Calculated properties

Co2PdNi4 (R-3m), (11-20) surface, 6.3 Å film | PBEsol | surface energy 2.40 J/m²
intermetallic TiTaWAl, (110)-oriented film, about 12 Å thick, with Cu for the outermost Al | PBEsol | mean distance to the nearest neighbour 2.657 Å | height between the outermost atoms 9.086 Å | distance from a replaced site to the nearest atom of the rest of the film 2.596 Å
Ta2W3C5 (tantalum tungsten carbide) (P-6m2, No. 187), neutral C self-interstitial, 40-atom cell, from the pure elements | r2SCAN+D3(BJ)-ATM | formation energy 0.03 eV
YSc3Al2N6 (yttrium scandium aluminum nitride) (P2/m, No. 10), neutral Y-on-Sc antisite defect (site 2 of 2), 24-atom cell, from the pure elements | r2SCAN (remark: doubtful: a reported test of magnetic order or of stability may not show what is said of it) | formation energy 0.67 eV
NbV4Fe5 (P4/mmm), (110) surface, 4.0 Å film | r2SCAN (remark: doubtful) | surface energy 2.30 J/m²
HfCoSi (hafnium cobalt silicide) (P4/nmm, No. 129), Ni atom occupying a Co lattice site, 1 in 8 | PBEsol | substitution energy 0.02 eV
KRhTe2 (R-3m), Mn substituting for Rh, 1 in 7 | r2SCAN+rVV10 | net spin moment of the cell 4 μB | largest spin moment on one atom 4.193 μB
intermetallic V8Pt, (101)-oriented film, about 11 Å thick ({310} on the underlying cubic axes), with Cr for the outermost V | r2SCAN (remark: doubtful) | net magnetic moment 0.29 μB per atom